Crystal	Symmetry	Theory	Remark	ΔE_f [eV/atom]
FeCoPdIr	Pmmm, #47	SevenNet-0 (machine-learned potential)	-	0.04
ordered In0.5Ga0.5S0.25Se0.75	P3m1, #156	DFT-PBEsol	doubtful: it includes the strain energy of another functional's geometry	-0.50
PbHfO3	I4/mcm	DFT-PBE	-	-2.58
Ga2CS	P3m1, #156	DFT-PBE	-	-0.03